Computed values

Within SOGGA11, Pb6SiO8 [F-43m] is found to have a relative permittivity εr (electronic contribution, averaged over directions) of 5.071, a static refractive index n(0) averaged over directions of 2.252 and a birefringence (ne − no) of 0.000. Within TASK, scandium indium nitride (ScInN2) [Pmn2_1] is found to have a calculated band-gap energy of 2.46 eV. Within DFT (LDA), the Mo-Ru-Ag compound Mo2RuAg [P4mm] is found to have a DOS near EF (about ±0.2 eV) of 0.940 states/eV per atom and a mean Fermi velocity ⟨vF⟩ of 2.690 10⁵ m/s. Within DFT-r2SCAN, Rb2MgCl2Br2 [I4/mmm] (remark: without LO-TO splitting) is found to have a highest phonon wavenumber at q = 0 (without LO–TO splitting) of 256 1/cm. Within GW (G0W0@r2SCAN), magnesium aluminum oxide (MgAl2O4) [Cmcm] (uniaxial [001] strain of +1%, laterally clamped) is found to have a calculated band-gap energy of 8.15 eV. ZrGeO4 [Pmn2_1] was studied in rigid-ion Morse (force field), where its B0 equals 270 GPa. In the lab, ZrGeO4 (I41/a) shows a bulk modulus of 238 GPa. Within SCAN, Y6InBiCO [F-43m] is found to have a DOS near EF (about ±0.4 eV) of 0.612 states/eV per atom and an excess enthalpy over a mechanical mixture of Fm-3m Y6InBiO2 and Fm-3m Y6InBiC2 of -23.60 meV per atom. Li3Lu2ScPt3Sn3 [Imm2] was studied in DFT-r2SCAN, where its cell volume per atom equals 17.7 Å³/atom.